DFT results

1. IrNi₂Au (Pmmm): PBE (remark: doubtful) net magnetic moment μ 0.23 μ_B/atom
2. SnPtS₄ (P3̄m1), in the unit cell of SnPtSe₄: PBE+D3(BJ) calculated bandgap 0.44 eV
3. CdZnO₂ (R3̄m): r2SCAN E_f -1.35 eV atom⁻¹
4. Mg₃Zn₅S₄Se₄ (Pm), -0.75% strain applied along the [010] axis: MACE-MPA-0 (machine-learned potential) strain-induced change in total energy 0.268 meV per atom, uniaxial tensile stress (negative in compression) -0.498 GPa
5. WTe₂, two-dimensional crystal: PBE electron affinity 3.11 eV
6. LaRhGe₃ (I4mm), under biaxial strain of +2% in the (001) plane: r2SCAN strain perpendicular to the (001) plane -1.752 %
7. PtCuAl₂ (P4/mmm): r2SCAN density of states within about 0.2 eV of the Fermi energy 0.229 states/eV per atom, mean Fermi speed 11.04 10⁵ m/s
8. Mn2Fe3Ni5 (P2/m), -3% biaxial strain in the (001) plane: PBE density of states within about 0.2 eV of the Fermi energy 1.075 states/eV per atom, near-EF spin polarization 8.18 %, largest local spin magnetic moment μ_spin 2.648 Bohr magnetons, mean in-plane stress (negative in compression) -3.552 GPa